A complex of Zr-site Ge and Zr-site Sc in monoclinic ZrO<sub>2</sub> in No. 14 (charge 0, spin 1/2, about C1 symmetry, nucleus: Zr with 7 O at 2.04 to 2.32 Å, 3.68 Å from the atom with the most spin) was studied in PBEsol on HSE06 geometries (remark: a lower, rearranged state exists; the isotropic part lacks core polarization), where its ⁹¹Zr dipolar hyperfine term T (A∥ = a<sub>iso</sub> + 2T) equals -1.19 MHz.